{"formula": "HfGe2/4H-SiC(0001) stack", "xc": "r2SCAN with HSE06 band edges", "remark": "this method failed its lab check", "ΦBn [eV]": 1.05, "ΦBp [eV]": 2.09}
{"formula": "InP3/SiGe(001) stack", "xc": "r2SCAN with HSE06 band edges", "remark": "this method failed its lab check", "ΦBn [eV]": 1.04, "ΦBp [eV]": 0.00}
{"formula": "I4/mmm MoSi2(101) on P4mm PbTiO3(100)", "xc": "r2SCAN+rVV10 with HSE06 band edges", "remark": "this method failed a lab check: a barrier's change between two metals on one substrate", "ΦBn [eV]": 0.50, "ΦBp [eV]": 2.36}
{"formula": "Zr0.6Tm0.4O1.8/4H-SiC heterojunction", "xc": "r2SCAN with hybrid band edges", "remark": "a learned potential made the glass; this method failed a lab check: barrier for electrons; 4f levels left out", "CBO (Zr0.6Tm0.4O1.8 minus 4H-SiC) [eV]": 0.403}
{"formula": "Fm-3m NiSi2(110) on P42/mnm MgF2(110)", "xc": "r2SCAN+rVV10 with HSE06 band edges", "remark": "this method failed a lab check: a barrier's change between two metals on one substrate", "ΦBn [eV]": 2.70, "ΦBp [eV]": 6.93}
{"formula": "Ru on InP(001)", "xc": "r2SCAN with HSE06 band edges", "remark": "this method failed a lab check: a barrier's change between two contacts on one III–V crystal; this method failed a lab check: a barrier's change between two nitrides or other such compounds on Si or Ge", "ΦBn [eV]": 0.45, "ΦBp [eV]": 0.89, "measured": "Ru on InP: Schottky barrier for holes = 0.57 eV ((100) face, p-type, in air)"}
{"formula": "tetragonal CoPt(001) on an orthorhombic SrCO3(100) substrate", "xc": "r2SCAN+rVV10 with HSE06 band edges", "remark": "this method failed a lab check: a barrier's change between two metals on one substrate", "ΦBn [eV]": 2.26, "ΦBp [eV]": 4.15}
{"formula": "hexagonal Ti5Si3(10-11) on a rhombohedral NaInSe2(01-12) substrate", "xc": "r2SCAN+rVV10 with HSE06 band edges", "remark": "this method failed a lab check: a barrier's change between two metals on one substrate", "ΦBn [eV]": 0.18, "ΦBp [eV]": 1.60}